DFT results

Within r²SCAN+rVV10, polar orthorhombic (Pca21) Hf0.25Zr0.75O2 with Ga on 6.25% of the cation sites and compensating vacancies on 1.56% of the O sites (stress-free, one quasi-random Zr23Hf7Ga2O63 cell, single domain, axis 1 the long one and 3 along the polarization as counted from fluorite) (remark: not checked against measurements) is found to have a piezoelectric constant d33 of -1.5 pm/V, a piezoelectric constant d31 of -2.5 pm/V, a piezoelectric constant d32 of -3.4 pm/V, a piezoelectric constant d15 of -3.3 pm/V, a piezoelectric constant d24 of 13.5 pm/V and a piezoelectric constant d33,f of a clamped film (along c) of -3.32 pm/V.
An In atom (bonded to 5 O at 2.03 to 2.46 Å) in a-InGaZnO (In:Ga:Zn = 2:1:2) (defect-free, quenched sample 6) was studied in HSE06 on r²SCAN geometries (remark: such values missed their lab check, which had only other elements; a learned potential made the glass), where its quadrupole coupling C_Q of ¹¹⁵In equals -328 MHz.
The magnesium–carbon complex (Mg_Si–C_Si) in beta-silicon nitride (charge -1, spin 1/2, about C1 symmetry, nucleus: Si with 4 N at 1.70 to 1.75 Å, 1.7 Å from the atom with the most spin) was studied in r²SCAN on HSE06 geometries (remark: the isotropic part lacks core polarization), where its isotropic ²⁹Si hyperfine coupling a equals 26.7 MHz and its axial ²⁹Si hyperfine coupling b (A∥ = a + 2b) equals -0.98 MHz.
a single Re adatom on bare β-Mo2N(001) (unreacted with the surface) was studied in r²SCAN+rVV10 (remark: this method missed its lab check; rests on an intact structure that is metastable against reacting with the surface; the slab's magnetism may be an artefact), where its binding energy against the free atom (positive if bound) equals 5.12 eV.
An S atom (in F3S; bonded to 3 F, and to O of the surface) of reacted SF4 (split into F3S (on O) and F (on Al)) on Al2O3(0001) (α phase, clean surface) (coverage 0.73 per nm²) was studied in PBEsol ΔSCF on r²SCAN+rVV10 geometries (remark: its lab check passed, but had no case like this; other products may be lower; less sure, as electrons probably drifted into a level that the hole pulls down; functionals disagree widely), where its core-level S 2p3/2 binding energy (from the vacuum level of the adsorbate-free surface, calibrated to one measured line) equals 174.54 eV.
A C atom (bonded to 3 H and N; one of 8 alike) of intact adsorbed Zr(NMe2)4 on bare Cu(111) (coverage 0.67 per nm²) was studied in r²SCAN+rVV10, where its shortest bond length C-H equals 1.09 Å, its longest bond length C-H equals 1.10 Å, its bond length C-N equals 1.45 Å and its height above the adsorbate-free surface's top heavy atom equals 3.2 Å.
the aqueous cleavage of the Ti-O bond of TiF3-OSi(OH)3 (a cluster model of a silicate of Ti) by F⁻ (3 further explicit waters, etchant at 1 mol/L, a path on which the metal first binds the new group) was studied in PBE0-D3(BJ)/SMD//B3LYP-D4 (remark: this method missed its lab check; the metal has fewer neighbors than in many solids, so may react far more easily than its film; the metal may hold too few waters; ωB97M-V's barriers on metals are below measured ones; forms with a further bridge, which can be much lower, were left out), where its Gibbs energy barrier at 25 °C (largest rise from the reactants or any minimum reached first) equals 38.1 kJ/mol and its log10 of the Eyring rate per bond in s⁻¹ (25 °C, 1 mol/L of etchant) equals 6.1.
Within LAK with a full core hole on r²SCAN geometries, an O atom (neighbours Ga at 1.87 Å (which has 5 O), Ga at 2.06 Å (5 O), In at 2.24 Å (5 O), In at 2.51 Å (6 O)) in amorphous oxide of In and Ga in the atomic ratio 1:2 (defect-free, quenched sample 5, 1 eV broadening, energy scale calibrated to ZnO's measured peak) (remark: not checked against measurements; a learned potential made the glass) is found to have a peak cross-section of the O K-edge absorption (1st of 2 peaks) of 1.23 Mb and a peak cross-section of the O K-edge absorption (2nd of 2 peaks) of 0.91 Mb.
Within PBE0-D3(BJ)/SMD//B3LYP-D4, the reaction of H3O⁺(aq) with the SnO2 model cluster Sn(OH)3-OSn(OH)3 that hydrolyzes the Sn–O bond (6 further explicit waters, etchant at 1 mol/L, hydrolysis) (remark: this method missed its lab check; includes the metal's uptake of water; the metal may hold too few waters; forms with a further bridge, which can be much lower, were left out) is found to have a Gibbs energy of the reactant complex relative to the separated reactants (25 °C) of -105.1 kJ/mol, a Gibbs energy of the transition state relative to the separated reactants (Sn-O breaks and 2 H transfers, 25 °C) of -54.3 kJ/mol and a Gibbs energy of the product complex relative to the separated reactants (25 °C) of -81.0 kJ/mol.
Within r²SCAN+rVV10, an isolated W atom adsorbed at the B-type ledge of Re(0001) (triangular microfacet geometry) (remark: this method missed its lab check on metal adatoms) is found to have an adsorption energy at the step's foot, from the free atom (negative if bound) of -7.439 eV.
an O vacancy near the interface of orthorhombic HfO2(100) on amorphous Al2O3 (3.9 Å into the amorphous Al2O3 from interface 2, at a site bonded to 3 Al) was studied in HSE06 (remark: one site in one model), where its net spin moment (charge state +2) equals 0.00 μB and its shortest distance across the vacancy, Al-Al (charge state +2) equals 3.07 Å.
Within r2SCAN, a Ga atom (bonded to 5 O; to 4 O without the defect; 3.71 Å from the defect) at an O vacancy (charge +2; the missing O was bonded to 2 In, 1 Ga and 1 Zn; nearest metals In at 2.3 Å, Zn at 2.3 Å, In at 2.9 Å, Ga at 2.9 Å and Ga at 3.4 Å) in a-InGaZnO (In:Ga:Zn = 2:3:1) (remark: such values missed their lab check; a learned potential made the glass) is found to have a quadrupole coupling C_Q of ⁷¹Ga of 8.4 MHz and a field-gradient asymmetry η of 0.87.